DFT results

[r²SCAN+rVV10//rev-vdW-DF2] dissociation of adsorbed BI₃ into adsorbed BI₂ and I on Mo(321) (remark: the same calculation in rev-vdW-DF2 missed its lab check; the saddle is mainly another motion than the bond's breaking; a reactant or product has no intact minimum; further bonds break past the saddle): TS energy vs. gas-phase reactant = -2.46 eV
[HSE06 ΔSCF on r²SCAN geometries] amorphous In-Ga-Zn oxide (In:Ga:Zn = 5:1:3), Ga atom (neighbours O at 1.88, 1.93, 1.97, 2.00, 2.02 and 2.22 Å; nearest metal Ga at 2.96 Å), defect-free, quenched sample 6 (remark: not checked against measurements; a learned potential made the glass): Ga 2p binding energy relative to the average for gallium in the defect-free film = -0.18 eV
[PBE0-D3(BJ)/SMD//B3LYP-D4] aqueous cleavage of the Si-H bond of Si-H on the dimer of a nine-atom cage cut from Si(100) and capped with H (a cluster model of silicon) by F⁻, 3 extra explicit H2O, [etchant] = 1 M, associative pathway (remark: this method missed its lab check): G_rel of the reactant complex (RC) at 25 °C, with the infinitely separated reactants set to zero = 35.3 kJ mol⁻¹, free energy of the Si–F bond-forming transition state TS1 relative to the isolated reactants at 25 °C = 75.7 kJ mol⁻¹, Gibbs energy of the addition intermediate at 25 °C measured from the isolated reactants = 57.8 kJ mol⁻¹, ΔG_TS2 (Si-H breaking + H transfer, T = 25 °C, relative to the free reactants) = 130.6 kJ mol⁻¹
[HSE06 on r²SCAN+rVV10 geometries] monolayer SnSiSeTe in the SnS structure (Si, Se above, Sn, Te below), structural relaxation initialized in a polar state (remark: not checked against measurements; another form is lower than the polar one): E_VBM − E_vac,above at k = 0.80·ΓX = -5.488 eV, E_CBM(Y) − E_vac (top side) = -4.253 eV
[HSE06 on r²SCAN geometries] a-InGaZnO₄ cooled at a rate of 3 × 10¹² K/s, O atom (bonded to 1 In, 1 Ga and 2 Zn at 1.85 to 2.17 Å), non-defective cell, melt-quench realization 6 (remark: such values missed their lab check; a learned potential made the glass): ¹⁷O quadrupolar coupling constant C_Q = 4.59 MHz
[PBEsol] Pca2₁ Hf₀.₇₅Zr₀.₂₅O₂ with 6.25% Ge on the cation sites, cell relaxed to zero stress, single Hf₂₃Zr₇Ge₂O₆₄ SQS, all units switched together via the tetragonal structure (remark: the same calculation in r2SCAN+rVV10 missed its lab check; real films switch at far lower fields): forward-switching intrinsic Ec, from the steepest gradient of the energy–polarization path = 10.3 MV/cm, Ec (intrinsic, max. path slope, backward) = 11.9 MV/cm
[PBEsol on HSE06 geometries] Al₂O₃/4H-SiC(0001) stack, interstitial H (charge -1; 2.9 Å into the amorphous Al2O3 from the interface at the Si face (0001) of 4H-SiC; nearest its centre are H at 0.0 Å, Al at 1.5 Å and Al at 1.9 Å) in a stack (remark: atoms' shifts narrowly missed their lab check; one small model of the interface; includes a wider rearrangement of the stack): defect-induced initial-state ΔEB(O 1s) for one atom at a distance of 2.7 Å from the defect center = -0.44 eV, defect-induced initial-state ΔEB(Al 2p) for one atom at a distance of 2.9 Å from the defect center = -1.45 eV, defect-induced initial-state ΔEB(O 1s) for one atom at a distance of 3.1 Å from the defect center = -0.03 eV, average initial-state Al 2p BE shift due to the defect for 2 atoms 3.1 Å from its center = -0.29 eV, defect-induced initial-state ΔEB(O 1s) for one atom at a distance of 3.3 Å from the defect center = -1.20 eV, defect-induced initial-state ΔEB(O 1s) for one atom at a distance of 3.5 Å from the defect center = -0.97 eV
[r2SCAN] amorphous gallium zinc oxide with an atomic Ga:Zn ratio of 2:1, Ga atom (bonded to 4 O; 3.14 Å from the defect) at interstitial H (charge +1; as a hydroxyl; nearest metals Ga at 2.4 Å, Zn at 2.4 Å, Ga at 2.6 Å, Ga at 3.1 Å and Ga at 3.3 Å) (remark: such values missed their lab check; a learned potential made the glass; the sign means little, as η is near 1): NQCC C_Q for Ga-71 = -13.5 MHz, asymmetry ηQ of the quadrupole coupling tensor = 0.93
[transition-state theory on PBEsol with r²SCAN+rVV10's prefactor] Nb_1 on clean AlN(101̄0) (remark: the same calculation in r2SCAN+rVV10 missed its lab check on barriers; assumes that the spin changes freely along the path; functionals disagree on its spin): single-path hopping rate in the most favourable direction at 25 °C = 0.023 s⁻¹, single-path hopping rate in the most favourable direction at 100 °C = 16 s⁻¹, single-path hopping rate in the most favourable direction at 250 °C = 28000 s⁻¹, single-path hopping rate in the most favourable direction at 400 °C = 1.7e+06 s⁻¹
[optB88-vdW//rev-vdW-DF2] BH₃* → BH₂* + H* on Rh(111) with 2.5 nm⁻² of preadsorbed N,N'-dimethylacetamidinate, 1.57 nm² cell, Me-amd: N,N'-dimethylacetamidinate (remark: the same calculation in rev-vdW-DF2 missed its lab check on clean surfaces' barriers; the clean surface's cell may differ in width): transition-state destabilization relative to the clean surface, both energies referenced to the gas (positive = less stable) = 0.02 eV
[r2SCAN] amorphous indium gallium oxide with an atomic In:Ga ratio of 3:1, O atom (bonded to 2 In and 1 Ga; 3.97 Å from the defect) at interstitial H (charge -1; as H on metal; nearest metals Ga at 1.6 Å, Ga at 2.9 Å, In at 2.9 Å, In at 3.0 Å and Ga at 3.2 Å) (remark: such values missed their lab check; a learned potential made the glass; usually not the lowest form at this charge): ¹⁷O quadrupolar coupling constant C_Q = 5.31 MHz, asymmetry ηQ of the quadrupole coupling tensor = 0.41
[ωB97X-D3(BJ)] the gas-phase abstraction Ti(CH3)2Cp2 + Cl → Ti(CH2)(CH3)Cp2 + HCl: C–H bond distance (reacting bond, first reactant) = 1.10 Å, MBO(C–H) for the reacting bond in the first reactant = 0.91, Hirshfeld charge of Ti in the first reactant = 0.34 e, Hirshfeld partial charge on C at the reaction center of the first reactant = -0.28 e
[HISS] O vacancy with 2 H atoms added near the interface between orthorhombic Hf₀.₅Zr₀.₅O₂(100) and amorphous SiO₂, within orthorhombic-phase Hf₀.₅Zr₀.₅O₂ at a distance of 0.3 Å from interface 1 (remark: one site in one model; its depth differs with its charge; not checked against measurements): total detachment energy of 2 H to free atoms at unchanged charge state +2 = 5.02 eV
[LAK on r²SCAN geometries] amorphous gallium zinc oxide with an atomic Ga:Zn ratio of 1:1, Zn atom (bonded to 4 O; 2.59 Å from the defect) at an O vacancy holding two H (charge +2; as one H on metal and a hydroxyl; the missing O was bonded to 2 Ga and 1 Zn; nearest metals Zn at 1.7 Å, Ga at 1.8 Å, Ga at 3.0 Å, Ga at 3.1 Å and Ga at 3.6 Å) (remark: such values missed their lab check; a learned potential made the glass; includes a lasting rearrangement of the glass): ⁶⁷Zn C_Q = -14.3 MHz
[PBE0-D3(BJ)//ωB97X-D3(BJ)] reactant complex of the gas-phase protolysis Rh(CH2CHCH2)3 + CH3C(O)OH → Rh(CH2CHCH2)2(CH3C(O)O) + CH3CHCH2, multiplicity = 1 (remark: not checked against measurements): H(298 K) − ΣH(free reactants, 298 K) = -29.0 kJ mol⁻¹
[PBEsol ΔSCF on r²SCAN+rVV10 geometries] clean m-ZrO₂(1̄11), C atom (in C4H9S; bonded to 2 H and 2 C; 2.5 Å above the adsorbate-free surface's top heavy atom) of reacted BuSH (split into C4H9S (on Zr) and H (on O)), coverage = 0.75/nm2 (remark: its lab check passed, but had no case like this; other products may be lower): C 1s binding energy (referenced to the vacuum level of the adsorbate-free surface, calibrated to one measured line) = 289.86 eV
[RPBE//rev-vdW-DF2] Co(CO)₃(NO) on the mixed cobalt/silicon-terminated CoSi₂ (110) surface (remark: the same calculation in rev-vdW-DF2 missed its lab check; a bond is so stretched that an adsorbate may be little more than its pieces; a ligand is bound by another atom than usual): binding energy to the surface (negative if bound) = -0.88 eV, E_form (ref. Co(s), CH₄(g), H₂O(g), NH₃(g), H₂(g)) = 7.85 eV
[DD-RSH-CAM] cristobalite-like GeSe₂ (I4̄2d, No. 122), W interstitial: minimum W–Se interatomic distance in charge state +3 = 2.56 Å, minimum W–Se interatomic distance in charge state +2 = 2.56 Å, minimum W–Se interatomic distance in charge state +1 = 2.48 Å, minimum W–Se interatomic distance in charge state 0 = 2.48 Å, minimum W–Se interatomic distance in charge state -1 = 2.29 Å, minimum W–Se interatomic distance in charge state -3 = 2.46 Å
[r2SCAN] zircon-type HfSiO₄, Ni replacing Hf, lowest-energy configuration for each charge state (remark: the supercell may bias an open shell's anisotropy; not checked against measurements): minimum principal component of the elastic dipole tensor for q = 0 (positive = expansive) = -5.0 eV, median of the three elastic dipole tensor eigenvalues for the defect with charge 0 (positive when the crystal tends to expand) = 3.3 eV, P1 in the 0 charge state (elastic dipole principal values ordered P1 ≥ P2 ≥ P3, positive for dilatation of the crystal) = 10.8 eV
[ωB97M-V//ωB97X-D3(BJ)] gaseous Fe(CO)2(NO)2, name: dicarbonyldinitrosyliron (remark: not checked against measurements; spin-contaminated): vertical IE = 8.04 eV
[DD-PBE0 on HSE06 geometries] MgO (Fm3̄m, No. 225), Ti replacing Mg, charge +1, spin 1/2, about D4h symmetry, nucleus: Ti with 6 O at 2.01 to 2.09 Å, part of the defect and with the most spin (remark: transition-metal guests' couplings missed their lab check; much of the isotropic part may be the PAW potential's error; the orbital term is left out, and may be large): ⁴⁷Ti Fermi contact term a_iso = 45.1 MHz
[optB88-vdW//rev-vdW-DF2] CF₂C(O)CC(CF₂)O on Al/Cu-terminated η2-CuAl(001) (axis setting b < c < a) (remark: the same calculation in rev-vdW-DF2 missed its lab check): formation energy referenced to gas-phase H₂O, CH₄, HF and H₂ = 7.75 eV
[r²SCAN molecular dynamics] α-cristobalite SiO₂(101) surface with 4.9 F atoms per nm², one impact of a neutral 25 eV Ar atom, incidence normal to the surface, impact site 0.1 Å from the uppermost Si atom, passing 0.72 Å from F sitting 1.3 Å above the top and 0.10 Å from Si sitting 0.1 Å below the top, target at 0 K, depths relative to the host's topmost atom, positive down (remark: one trajectory, not a mean): projectile kinetic energy Ek at time 1.2 fs = 25.01 eV, projectile kinetic energy Ek at time 7.1 fs = 24.85 eV, projectile kinetic energy Ek at time 13 fs = 23.17 eV, projectile kinetic energy Ek at time 20.4 fs = 13.16 eV, projectile kinetic energy Ek at time 30.8 fs = 7.17 eV, projectile kinetic energy Ek at time 44.4 fs = 2.33 eV
[HSE06] oxygen vacancy near the Si₂N₂O/Si(001) interface, site in the amorphous Si₂N₂O film, 1.9 Å off interface 1, CN = 2 (Si) (remark: one site in one model; a metastable level; this method missed its lab check): configuration-coordinate difference ΔQ between the +2 and +1 charge states = 3.2 amu^½ Å
[r²SCAN+rVV10] perovskite SrHfO3 with 1 Mg for Hf and 1 W for Hf in 8 formula units, lowest arrangement found, stress-free, space group P-1 (remark: not checked against measurements): average Sr–ligand bond length = 2.698 Å, d_min of Sr bonds = 2.487 Å, effective coordination number of Sr = 8.6, largest Sr displacement magnitude u_max from ideal positions = 0.22 Å, average Hf–ligand bond length = 2.072 Å, d_min of Hf bonds = 2.042 Å
[HSE06 on r²SCAN+rVV10 geometries] layered hexagonal (held flat) GaN with Sr on 25% of the cation sites and Ti on 25% of the cation sites, stress-free, one quasi-random Ga24Sr12Ti12N48 cell (remark: not checked against measurements): VBM position with the wurtzite VBM as zero, anion-aligned = 0.11 eV, E_CBM − E_CBM(wurtzite), aligned at the anions = -0.47 eV
[LDA on rescaled PBEsol geometries] Ni (Fm3̄m, No. 225), (5 1̄ 1) facet, non-reconstructed, misoriented from the (100) plane (remark: not checked against measurements): electron work function = 5.17 eV
[HSE06 on r²SCAN geometries] amorphous In-Ga-Zn-O (In:Ga:Zn = 1:2:1), metal with a share of the trapped electrons at an O vacancy (charge 0) (remark: such values missed their lab check, which had only other elements; a learned potential made the glass; some sites include a lasting rearrangement of the glass): mean abs(C_Q) of ¹¹⁵In bonded to 5 O (4 sites) = 190 MHz
[LAK on r²SCAN geometries] amorphous indium gallium oxide with an atomic In:Ga ratio of 1:1, In atom (bonded to 5 O; 3.74 Å from the defect) at interstitial H (charge +1; as a hydroxyl; nearest metals Ga at 2.3 Å, Ga at 2.5 Å, In at 2.7 Å, In at 2.8 Å and Ga at 3.3 Å) (remark: such values missed their lab check, which had only other elements; a learned potential made the glass; includes a lasting rearrangement of the glass; the sign means little, as η is near 1): C_Q(¹¹⁵In) = 127 MHz
[ωB97M-V/SMD//B3LYP-D4] reaction of Si(OH)₃-OH with water, assisted by NH₃, that cleaves its Si-O bond in aqueous solution, 3 extra explicit H2O, [etchant] = 1 M, associative pathway (remark: this method missed its lab check): gas-phase ΔEel part of the activation Gibbs energy at 25 °C = -45.6 kJ mol⁻¹, implicit-solvent correction to the activation free energy at 25 °C = 42.8 kJ mol⁻¹, ΔZPE‡ at 25 °C = 10.3 kJ mol⁻¹, thermal enthalpy contribution to ΔG‡ at 25 °C = -0.6 kJ mol⁻¹, entropic barrier −TΔS‡ at 25 °C = 52.6 kJ mol⁻¹
[RPBE-D3(0) on r²SCAN+rVV10 geometries] one Cl atom on free-standing graphene with a divacancy whose 4 rim atoms each carry one H (remark: barely checked against measurements): energy required to remove the atom from its most stable site to the free-atom state = 1.31 eV, E_ads(½ Cl₂) at the deepest site = -0.01 eV, deepest-site energy with respect to the adsorbed atom on the undefected layer = -0.32 eV
[r2SCAN] polar orthorhombic (Pca21) HfO2 with uncompensated vacancies on 1.56% of the O sites, clamped to the polar phase's (001) plane at 0% biaxial strain, in its own lowest orientation, Hf32O63 cell (remark: not checked against measurements): energy referenced to the polar Pca21 film = 0.0 meV per formula unit